First-principles data

[r²SCAN on HSE06 geometries] magnesium oxide [Fm-3m, cubic], lithium-vacancy pair (LiMg–VO), charge 0, spin 1/2, about C4v symmetry, nucleus: O with 6 Mg at 2.09 to 2.11 Å, 4.66 Å from the atom with the most spin, mean of 4 alike (remark: in a test radical the isotropic part was over 25% off the all-electron value): isotropic ¹⁷O hyperfine constant A_iso = -1.44 MHz, anisotropic ¹⁷O hyperfine coupling constant b (A∥ = a + 2b) = -0.17 MHz
[DD-PBE0 on HSE06 geometries] beta-Ga2O3 [C2/m], F on O's site next to Fe on Ga's site, charge 0, spin 2, on the O site with 3 Ga at a mean 1.91 Å and the Ga site with 6 O at a mean 2.00 Å, about C1 symmetry, nucleus: O with 2 Ga at 1.80 to 1.90 Å and 1 Fe at 2.06 Å, 2.06 Å from the atom with the most spin: isotropic ¹⁷O hyperfine constant A_iso = -11.3 MHz, anisotropic ¹⁷O hyperfine coupling constant b (A∥ = a + 2b) = -1.76 MHz, ¹⁷O NQCC = -4.47 MHz, net unpaired spin inside the atomic Voronoi polyhedron = 0.046 electrons
[DD-PBE0 on HSE06 geometries] alpha-alumina, chlorine-germanium pair (ClO–GeAl), charge -1, spin 1/2, about C1 symmetry, nucleus: O with 3 Al at 1.78 to 1.88 Å, 2.84 Å from the atom with the most spin: isotropic ¹⁷O hyperfine constant A_iso = -23.2 MHz, anisotropic ¹⁷O hyperfine coupling constant b (A∥ = a + 2b) = -3.91 MHz, ¹⁷O NQCC = 3.52 MHz, net unpaired spin inside the atomic Voronoi polyhedron = 0.040 electrons
[r²SCAN on HSE06 geometries] monoclinic hafnium oxide, nitrogen-niobium pair (NO–NbHf), charge +1, spin 1/2, on the O site with 3 Hf at a mean 2.08 Å, about C1 symmetry, nucleus: O with 3 Hf at 2.04 to 2.13 Å, 2.79 Å from the atom with the most spin (remark: this charge is never the stable one; in a test radical the isotropic part was over 25% off the all-electron value): isotropic ¹⁷O hyperfine constant A_iso = -7.87 MHz, anisotropic ¹⁷O hyperfine coupling constant b (A∥ = a + 2b) = -4.86 MHz
[r²SCAN on HSE06 geometries] HZO [Pc, monoclinic], gallium-vacancy pair (GaHf–VO), polar orthorhombic phase, Hf and Zr in alternate (001) planes, charge -2, spin 1/2, on the O site with 2 Hf and 1 Zr at a mean 2.11 Å, about C1 symmetry, nucleus: O with 1 Hf at 2.02 Å, 1 Ga at 2.04 Å and 1 Zr at 2.15 Å, 4.19 Å from the atom with the most spin (remark: in a test radical the isotropic part was over 25% off the all-electron value): isotropic ¹⁷O hyperfine constant A_iso = -18.5 MHz, anisotropic ¹⁷O hyperfine coupling constant b (A∥ = a + 2b) = -2.01 MHz
[r²SCAN on HSE06 geometries] m-zirconia, germanium-niobium pair (GeZr–NbZr), charge -2, spin 1/2, about C1 symmetry, nucleus: O with 3 Zr at 2.12 to 2.31 Å, 1 Nb at 2.18 Å and 1 O at 2.42 Å, 2.18 Å from the atom with the most spin (remark: in a test radical the isotropic part was over 25% off the all-electron value): isotropic ¹⁷O hyperfine constant A_iso = -2.95 MHz, anisotropic ¹⁷O hyperfine coupling constant b (A∥ = a + 2b) = -3.60 MHz
[HSE] wurtzite gallium nitride [P63mc, hexagonal], manganese-oxygen pair (MnGa–ON), charge 0, spin 5/2, about Cs symmetry, nucleus: O with 3 Ga at 1.97 to 1.98 Å and 1 Mn at 2.16 Å, part of the defect, 2.16 Å from the atom with the most spin: isotropic ¹⁷O hyperfine constant A_iso = -7.21 MHz, anisotropic ¹⁷O hyperfine coupling constant b (A∥ = a + 2b) = -0.87 MHz, ¹⁷O NQCC = 2.99 MHz, η_EFG = 0.02, net unpaired spin inside the atomic Voronoi polyhedron = 0.067 electrons, s contribution to the site's PAW-sphere spin magnetisation = 0.004 electrons
[DD-PBE0 on HSE06 geometries] α-quartz SiO2 [P3221], Os on Si's site, charge +2, spin 1, about C2 symmetry, nucleus: O with 1 Si at 1.74 Å and 1 Os at 1.78 Å, 1.78 Å from the atom with the most spin, mean of 2 alike (remark: the ground state is unsure): isotropic ¹⁷O hyperfine constant A_iso = -15.7 MHz, anisotropic ¹⁷O hyperfine coupling constant b (A∥ = a + 2b) = 11.7 MHz, ¹⁷O NQCC = -6.92 MHz, net unpaired spin inside the atomic Voronoi polyhedron = 0.223 electrons
[r²SCAN on HSE06 geometries] cubic yttrium oxide [Ia-3, cubic], hafnium-vacancy pair (HfY–VO), charge 0, spin 1/2, on the Y site with 6 O at a mean 2.28 Å, about C1 symmetry, nucleus: O with 4 Y at 2.24 to 2.31 Å, 4.46 Å from the atom with the most spin (remark: in a test radical the isotropic part was over 25% off the all-electron value): isotropic ¹⁷O hyperfine constant A_iso = -8.43 MHz, anisotropic ¹⁷O hyperfine coupling constant b (A∥ = a + 2b) = -2.14 MHz
[PBEsol on HSE06 geometries] zircon-type ZrSiO4, phosphorus on the silicon site (PSi), charge 0, spin 1/2, about Cs symmetry, nucleus: O with 1 Si at 1.61 Å and 2 Zr at 2.19 to 2.21 Å, 2.21 Å from the atom with the most spin, mean of 2 alike (remark: this charge is never the stable one; not a gapped ground state in this method): isotropic ¹⁷O hyperfine constant A_iso = 4.93 MHz, anisotropic ¹⁷O hyperfine coupling constant b (A∥ = a + 2b) = -0.85 MHz, net unpaired spin inside the atomic Voronoi polyhedron = 0.025 electrons
[DD-PBE0 on HSE06 geometries] rutile SnO2 [P42/mnm], Y on Sn's site, charge 0, spin 1/2, about Cs symmetry, nucleus: O with 3 Sn at 2.06 to 2.10 Å, 2.84 Å from the atom with the most spin, mean of 2 alike: isotropic ¹⁷O hyperfine constant A_iso = -2.44 MHz, anisotropic ¹⁷O hyperfine coupling constant b (A∥ = a + 2b) = -4.76 MHz, ¹⁷O NQCC = 6.38 MHz, net unpaired spin inside the atomic Voronoi polyhedron = 0.024 electrons
[PBEsol on HSE06 geometries] HfSiO4 [I41/amd], N on O's site next to P on Si's site, charge -1, spin 1/2, about C1 symmetry, nucleus: O with 1 P at 1.55 Å and 2 Hf at 2.24 Å, 2.24 Å from the atom with the most spin (remark: this charge is never the stable one; not a gapped ground state in this method): isotropic ¹⁷O hyperfine constant A_iso = 5.31 MHz, anisotropic ¹⁷O hyperfine coupling constant b (A∥ = a + 2b) = -0.51 MHz, ¹⁷O NQCC = -4.86 MHz, net unpaired spin inside the atomic Voronoi polyhedron = 0.030 electrons
[PBEsol on HSE06 geometries] wurtzite zinc oxide [P63mc, hexagonal], lithium-sodium pair (LiZn–NaZn), charge -1, spin 1/2, about C1 symmetry, nucleus: O with 2 Zn at 1.99 to 2.01 Å, 1 Li at 2.04 Å and 1 Na at 2.28 Å, with the most spin: isotropic ¹⁷O hyperfine constant A_iso = -15.5 MHz, anisotropic ¹⁷O hyperfine coupling constant b (A∥ = a + 2b) = -54.0 MHz, ¹⁷O NQCC = -3.77 MHz, net unpaired spin inside the atomic Voronoi polyhedron = 0.380 electrons
[DD-PBE0 on HSE06 geometries] rutile titanium dioxide, magnesium-hydrogen pair (Mg_{Ti}–H_{i}), charge 0, spin 1/2, about C1 symmetry, nucleus: O with 3 Ti at 1.95 to 1.97 Å, 2.73 Å from the atom with the most spin (remark: this charge is never the stable one): isotropic ¹⁷O hyperfine constant A_iso = -6.54 MHz, anisotropic ¹⁷O hyperfine coupling constant b (A∥ = a + 2b) = -6.15 MHz, ¹⁷O NQCC = 1.60 MHz, net unpaired spin inside the atomic Voronoi polyhedron = 0.035 electrons
[DD-PBE0 on HSE06 geometries] IGZO [P2/m, monoclinic], nitrogen-nitrogen pair (NO–NO), Ga and Zn ordered in rows, charge +1, spin 1/2, on the O site with 2 Ga and 2 Zn at a mean 1.99 Å and the O site with 2 Ga and 2 Zn at a mean 1.99 Å, about C2h symmetry, nucleus: O with 2 Ga at 1.88 to 2.16 Å and 2 Zn at 1.97 to 1.99 Å, 3.32 Å from the atom with the most spin, mean of 4 alike: isotropic ¹⁷O hyperfine constant A_iso = -2.82 MHz, anisotropic ¹⁷O hyperfine coupling constant b (A∥ = a + 2b) = -1.52 MHz, net unpaired spin inside the atomic Voronoi polyhedron = 0.008 electrons
[DD-PBE0 on HSE06 geometries] α-quartz GeO2 [P3121], Hf on Ge's site next to P on Ge's site, charge 0, spin 1/2, about C1 symmetry, nucleus: O with 1 P at 1.53 Å and 1 Hf at 2.23 Å, 2.63 Å from the atom with the most spin (remark: this charge is never the stable one): isotropic ¹⁷O hyperfine constant A_iso = -122 MHz, anisotropic ¹⁷O hyperfine coupling constant b (A∥ = a + 2b) = -10.2 MHz, ¹⁷O NQCC = -4.60 MHz, net unpaired spin inside the atomic Voronoi polyhedron = 0.098 electrons